DFT results

Compound; Symmetry; Functional; Result
C10H12CdN4O4; P-1, #2; r2SCAN+rVV10; "Cd 4d electron count per atom (filled states) 10; band center ε_4d − E_VBM of occupied Cd states -6.16 eV; C 2p electron count per atom (filled states) 2.7; band center ε_2p − E_VBM of occupied C states -4.86 eV; O 2p electron count per atom (filled states) 4.8; band center ε_2p − E_VBM of occupied O states -2.96 eV"
La8Sn3Te4S; R-3m, #166; r2SCAN+rVV10; "S 3p electron count per atom (filled states) 4.7; occupied S 3p band center relative to the Fermi level -4.23 eV"
CeMnON; Pmc21; DFT-r2SCAN; "Ce 5d electron count per atom (filled states) 1.5; band center ε_5d − E_VBM of occupied Ce states -4.16 eV; Ce 4f electron count per atom (filled states) 1.2; band center ε_4f − E_VBM of occupied Ce states -0.57 eV; Mn 3d electron count per atom (filled states) 5.3; band center ε_3d − E_VBM of occupied Mn states -3.22 eV"
K2Sc(CO3)(PO4); P21/m, #11; DFT-r2SCAN; "K 3p electron count per atom (filled states) 6.0; band center ε_3p − E_VBM of occupied K states -11.48 eV; Sc 3d electron count per atom (filled states) 1.1; band center ε_3d − E_VBM of occupied Sc states -3.30 eV; C 2p electron count per atom (filled states) 1.4; band center ε_2p − E_VBM of occupied C states -5.37 eV"
BaNi4As2; Cmmm, #65; DFT-r2SCAN; "As 4p electron count per atom (filled states) 4.2; occupied As 4p band center relative to the Fermi level -3.90 eV"
SrRuRhGe2; I-4m2, #119; DFT-r2SCAN; "Ge 4p electron count per atom (filled states) 2.9; occupied Ge 4p band center relative to the Fermi level -3.25 eV"
C4H20B20Te4; P-1, #2; r2SCAN+rVV10; "C 2p electron count per atom (filled states) 3.0; band center ε_2p − E_VBM of occupied C states -6.68 eV; H 1s electron count per atom (filled states) 0.9; band center ε_1s − E_VBM of occupied H states -4.03 eV; B 2p electron count per atom (filled states) 2.3; band center ε_2p − E_VBM of occupied B states -4.49 eV"
C23H16; P-1, #2; r2SCAN+rVV10; "C 2p electron count per atom (filled states) 3.1; band center ε_2p − E_VBM of occupied C states -5.24 eV; H 1s electron count per atom (filled states) 0.7; band center ε_1s − E_VBM of occupied H states -5.74 eV"
ZnCo3(P2O7)2; P21/c, #14; r2SCAN+U; "O 2p electron count per atom (filled states) 5.1; band center ε_2p − E_VBM of occupied O states -3.84 eV"
HfNbS4; P2/m, #10; r2SCAN+rVV10; "Hf 5d electron count per atom (filled states) 2.7; Nb 4d electron count per atom (filled states) 3.8; S 3p electron count per atom (filled states) 4.5; occupied S 3p band center relative to the Fermi level -3.61 eV"
Zr2IrGa3; Cm; DFT-r2SCAN; "Ga 4p electron count per atom (filled states) 2.3; occupied Ga 4p band center relative to the Fermi level -3.46 eV"
Hf3Zr3AlSb2; P-62m, #189; DFT-r2SCAN; "Sb 5s electron count per atom (filled states) 1.4; occupied Sb 5s band center relative to the Fermi level -10.46 eV; Sb 5p electron count per atom (filled states) 3.6; occupied Sb 5p band center relative to the Fermi level -3.81 eV"
PbAuAsO4; P2/c, #13; DFT-r2SCAN; "As 4s electron count per atom (filled states) 0.5; band center ε_4s − E_VBM of occupied As states -10.73 eV; As 4p electron count per atom (filled states) 1.2; band center ε_4p − E_VBM of occupied As states -6.92 eV; O 2p electron count per atom (filled states) 4.9; band center ε_2p − E_VBM of occupied O states -4.82 eV"
SrLa3Zn4; P4/mmm, #123; DFT-r2SCAN; "La 5d electron count per atom (filled states) 2.8; occupied La 5d band center relative to the Fermi level -1.59 eV; La 4f electron count per atom (filled states) 0.2; occupied La 4f band center relative to the Fermi level -0.88 eV; Zn 3d electron count per atom (filled states) 10; occupied Zn 3d band center relative to the Fermi level -7.21 eV"
Ti2Te3; R-3c; r2SCAN+rVV10; "Ti 3d electron count per atom (filled states) 2.9; occupied Ti 3d band center relative to the Fermi level -2.10 eV; Te 5s electron count per atom (filled states) 1.8; occupied Te 5s band center relative to the Fermi level -11.62 eV; Te 5p electron count per atom (filled states) 4.5; occupied Te 5p band center relative to the Fermi level -3.27 eV"
Hf6CN5; C2/m, #12; DFT-r2SCAN; "Hf 5d electron count per atom (filled states) 2.4; occupied Hf 5d band center relative to the Fermi level -4.65 eV; C 2p electron count per atom (filled states) 3.3; occupied C 2p band center relative to the Fermi level -4.42 eV; N 2p electron count per atom (filled states) 4.1; occupied N 2p band center relative to the Fermi level -5.71 eV"